Simulation summary

Within PBEsol, tetragonal Y2MoNbSi2 [P-4m2] (remark: doubtful: the cells may be in different spin or electronic states, so their differences needn't come from the stated change) is found to have a directionally averaged bare plasma frequency of 3.596 eV, an ab-plane unscreened plasma frequency of 3.772 eV, an intraband plasma energy for polarisation parallel to the c axis of 3.216 eV, a ρ × λ (directional average) of 15.62 10⁻¹⁶ Ω m², a bulk resistivity × MFP, basal plane of 14.27 10⁻¹⁶ Ω m² and a c-axis resistivity–mean free path product of 19.24 10⁻¹⁶ Ω m².
Within PET-MAD-S 1.6 (machine-learned potential), In3GaN4 [I-42m] (+3% biaxial strain in the (001) plane) is found to have an E_strain of 11.76 meV/atom and a mean in-plane stress σ_∥ (positive = tensile) of 4.212 GPa.
W4AlGe [I422] (on the lattice of Ta4AlGe) was studied in r2SCAN (remark: without LO-TO splitting), where its maximum zone-center phonon frequency (no LO-TO splitting) equals 411 cm^-1.
tetragonal MgPd5P [P4/mmm] was studied in HSE06 (remark: doubtful: it includes the strain energy of another functional's geometry), where its formation enthalpy equals -0.77 eV atom⁻¹.
Within PBEsol, rhombohedral Ni2SnSb [R-3m] (using the Au2SnSb cell parameters) (remark: without LO-TO splitting) is found to have a maximum zone-center phonon frequency (no LO-TO splitting) of 247 cm^-1.
Within PBEsol, rhombohedral LaBN2 [R-3m] is found to have a linear birefringence (e-ray index minus o-ray index) of 0.283.
Within HSE06, Ga4AsSb3 [I-42m] (remark: without LO-TO splitting) is found to have a maximum zone-center phonon frequency (no LO-TO splitting) of 245 cm^-1.
CrMn2Ga [Fm-3m] was studied in PBEsol (remark: doubtful), where its atomic volume equals 11.3 Å³ per atom.
Within PBEsol, tetragonal K2MgTiTe4 [I-42m] (remark: without LO-TO splitting) is found to have a maximum zone-center phonon frequency (no LO-TO splitting) of 283 cm^-1.
Within PET-OMat-S (machine-learned potential), orthorhombic VFeRhPt [Pmmm] (uniaxial strain ε = +1% along [001]) is found to have a softest optical mode frequency at q = 0 (negative if unstable) of 97.55 cm^-1.
trigonal Ti6O [P-31m] (biaxial ε_∥ = +1%, (11-20) plane) was studied in PBEsol, where its softest optical mode frequency at q = 0 (negative if unstable) equals 140.9 cm^-1.
B20 CoSi [P213] (-1.5% uniaxial strain along [111]) was studied in HSE06, where its computed energy gap equals 0.00 eV.